First-principles data

- CuPSe2 (space group P21/c): r2SCAN+rVV10 volume 21.8 Å³ per atom